DFT results

KZr₅Se₆ (potassium zirconium selenide) (space group P-6m2) by GGA-PBEsol → bulk modulus 94 GPa